Calculated properties

When the elementary step SiCl₂(CH₃)₂* + * → SiCl₂CH₃* + CH₃* on Ru(0001) is calculated with harmonic transition-state theory on r²SCAN+rVV10//rev-vdW-DF2 (remark: the same calculation in rev-vdW-DF2 missed its lab check on barriers; the path may rise further; only an estimate, as no saddle converged; further bonds break past the saddle), the log10 k_f(200 °C) in s⁻¹ is 9.9, the log10 k_f(300 °C) in s⁻¹ is 10.2, the log10 k_f(400 °C) in s⁻¹ is 10.5, the 300 °C reverse rate constant per site at unit coverages, log10(k/s⁻¹) is -3.1 and the reactive sticking coefficient at 300 °C (log10) is 0.0.

When the reaction CCHCHCO* + O* → CCCHCO* + OH* on Mo(110) is calculated with harmonic transition-state theory on r²SCAN+rVV10//rev-vdW-DF2 (remark: the same calculation in rev-vdW-DF2 missed its lab check on barriers), the base-10 logarithm of the per-site forward rate constant in s⁻¹ at 200 °C and unit coverages is -8.1, the base-10 logarithm of the per-site forward rate constant in s⁻¹ at 300 °C and unit coverages is -4.3, the base-10 logarithm of the per-site forward rate constant in s⁻¹ at 400 °C and unit coverages is -1.7 and the 300 °C reverse rate constant per site at unit coverages, log10(k/s⁻¹) is 5.2.